Calculated properties

## ScNi2Sn3 (space group I4/mmm)
r2SCAN results
free-carrier plasma energy without interband screening: 4.21 eV
minimum Drude plasma frequency over polarization directions: 3.08 eV
energy of the lowest plasmon mode: 14.42 eV
Q$_{LSP}$ (−ε′/ε″) at 633 nm: 0.11
solar absorptance of an opaque sample: 42 %
luminous transmittance of a 10 nm thick film: 25 %

## Zr$_5$Si$_3$Bi (space group P6$_3$/mcm)
r2SCAN results
free-carrier plasma energy without interband screening: 2.67 eV
minimum Drude plasma frequency over polarization directions: 2.14 eV
energy of the lowest plasmon mode: 16.63 eV
solar absorptance of an opaque sample: 45 %
luminous transmittance of a 10 nm thick film: 25 %
hyperbolic window width: 0.00 eV